Simulation summary

Formula	System	Functional	Remark	Result
one Xe atom on freestanding graphene perforated by a six-carbon, single-hexagon pore	-	transition-state theory on r2SCAN+rVV10	not checked against measurements; rough, by a factor of ten or more; no tunnelling	common logarithm of the passage rate in s⁻¹ through one opening from gas at 1 bar and 25 °C -0.3; log10 of the pre-exponential factor in s⁻¹ for permeation per pore from the gas at 1 bar and 25 °C 5.8; common logarithm of the passage rate in s⁻¹ through one opening from gas at 1 bar and 400 °C 3.3; log10 of the pre-exponential factor in s⁻¹ for permeation per pore from the gas at 1 bar and 400 °C 6.0
one Se atom on free-standing graphene with a single C vacancy whose 3 rim atoms are replaced by N	-	transition-state theory on rev-vdW-DF2 on r2SCAN+rVV10 geometries	not checked against measurements; bonds of the sheet break open; the atom probably desorbs more easily than it passes; rough, by a factor of ten or more; no tunnelling	log₁₀ of the rate in s⁻¹ of crossing the membrane's permeation barrier from the landing site (T = 25 °C) -48.2; log₁₀ of the rate in s⁻¹ of crossing the membrane's permeation barrier from the landing site (T = 400 °C) -14.6
single Cl atom on free-standing 1L h-BN with a four-atom vacancy of one B plus its three first neighbours	-	transition-state theory on r2SCAN+rVV10	not checked against measurements; bonds of the sheet break open; only between two bound sites, not for getting free; leaving the opening costs more; rough, by a factor of ten or more; no tunnelling	log₁₀ of the rate in s⁻¹ of crossing the membrane's permeation barrier from the landing site (T = 25 °C) -3.2; log10 of the pre-exponential factor in s⁻¹ for permeation through the sheet starting where the guest lands, 25 °C 11.8; log₁₀ of the rate in s⁻¹ of crossing the membrane's permeation barrier from the landing site (T = 400 °C) 5.2; log10 of the pre-exponential factor in s⁻¹ for permeation through the sheet starting where the guest lands, 400 °C 11.9
one Se atom on a free-standing trigonal-prismatic (1H) MoS₂ monolayer with one upper-plane S atom exchanged for O	-	transition-state theory on r2SCAN+rVV10	not checked against measurements; bonds of the sheet break open; new bonds form within the sheet; the atom probably desorbs more easily than it passes; rough, by a factor of ten or more; no tunnelling	decadic log of the permeation rate constant (s⁻¹) from the landing site, approach from above, 25 °C -111.3; log10 of the prefactor for crossing the barrier through the sheet in s⁻¹ (from where it lands from above, 25 °C) 11.8; decadic log of the permeation rate constant (s⁻¹) from the landing site, approach from above, 400 °C -42.7; log10 of the prefactor for crossing the barrier through the sheet in s⁻¹ (from where it lands from above, 400 °C) 11.8
B/1H-WS₂ (one B atom, free-standing monolayer, one top-side V_S)	-	transition-state theory on r2SCAN+rVV10	not checked against measurements; bonds of the sheet break open; only between two bound sites, not for getting free; rough, by a factor of ten or more; no tunnelling	decadic log of the permeation rate constant (s⁻¹) from the landing site, approach from above, 25 °C -37.5; log10 of the prefactor for crossing the barrier through the sheet in s⁻¹ (from where it lands from above, 25 °C) 12.8; decadic log of the permeation rate constant (s⁻¹) from the landing site, approach from above, 400 °C -9.4; log10 of the prefactor for crossing the barrier through the sheet in s⁻¹ (from where it lands from above, 400 °C) 12.9
one Br atom on freestanding graphene bearing a divacancy whose 4 pore-rim carbon atoms have been exchanged for O	-	transition-state theory on rev-vdW-DF2 on r2SCAN+rVV10 geometries	not checked against measurements; bonds of the sheet break open; the atom probably desorbs more easily than it passes; rough, by a factor of ten or more; no tunnelling	log₁₀ of the rate in s⁻¹ of crossing the membrane's permeation barrier from the landing site (T = 25 °C) -43.2; log₁₀ of the rate in s⁻¹ of crossing the membrane's permeation barrier from the landing site (T = 400 °C) -13.0
one S atom on an unsupported h-BN monolayer with a 21.8° misorientation tilt boundary of five- and seven-membered rings bearing B–B bonds	relaxed defect not equivalent on both faces, the upper face chosen by convention	transition-state theory on r2SCAN+rVV10	not checked against measurements; bonds of the sheet break open; a lower site may be missing; the atom probably desorbs more easily than it passes; rough, by a factor of ten or more; no tunnelling	decadic log of the permeation rate constant (s⁻¹) from the landing site, approach from above, 25 °C -68.7; log10 of the prefactor for crossing the barrier through the sheet in s⁻¹ (from where it lands from above, 25 °C) 12.5; decadic log of the permeation rate constant (s⁻¹) from the landing site, approach from above, 400 °C -23.4; log10 of the prefactor for crossing the barrier through the sheet in s⁻¹ (from where it lands from above, 400 °C) 12.5
one Ne atom on free-standing pristine monolayer 1H-MoTe2	-	transition-state theory on HSE06-D3(BJ) on r2SCAN+rVV10 geometries	not checked against measurements; rough, by a factor of ten or more; no tunnelling	common logarithm of the passage rate in s⁻¹ through one opening from gas at 1 bar and 25 °C -91.5; common logarithm of the passage rate in s⁻¹ through one opening from gas at 1 bar and 400 °C -37.1
lone HF molecule on free-standing graphene with an N_4-divacancy complex, i.e. 4 rim atoms replaced by N	-	transition-state theory on HSE06-D3(BJ) on r2SCAN+rVV10 geometries	not checked against measurements; rough, by a factor of ten or more; no tunnelling	common logarithm of the passage rate in s⁻¹ through one opening from gas at 1 bar and 25 °C -56.6; common logarithm of the passage rate in s⁻¹ through one opening from gas at 1 bar and 400 °C -22.6
one He atom on free-standing monolayer 1H-MoS2 with a vacancy of one Mo and all its six S neighbours	-	transition-state theory on rev-vdW-DF2 on r2SCAN+rVV10 geometries	not checked against measurements; the empty opening is metastable; rough, by a factor of ten or more; no tunnelling	common logarithm of the passage rate in s⁻¹ through one opening from gas at 1 bar and 25 °C -0.6; common logarithm of the passage rate in s⁻¹ through one opening from gas at 1 bar and 400 °C 3.9
one Se atom on an unsupported h-BN monolayer with a 21.8° misorientation tilt boundary of five- and seven-membered rings bearing N–N bonds	relaxed defect not equivalent on both faces, the upper face chosen by convention	transition-state theory on r2SCAN+rVV10	not checked against measurements; bonds of the sheet break open; the atom probably desorbs more easily than it passes; rough, by a factor of ten or more; no tunnelling	decadic log of the permeation rate constant (s⁻¹) from the landing site, approach from above, 25 °C -56.3; log10 of the prefactor for crossing the barrier through the sheet in s⁻¹ (from where it lands from above, 25 °C) 12.5; decadic log of the permeation rate constant (s⁻¹) from the landing site, approach from above, 400 °C -18.0; log10 of the prefactor for crossing the barrier through the sheet in s⁻¹ (from where it lands from above, 400 °C) 12.5